## Cu2O (space group Pn-3m), N on O's site, charge -1, Td symmetry
PBEsol at r²SCAN's lattice results
⟨d(N–Cu)⟩ over 4 Cu neighbors of the defect N: 1.805 Å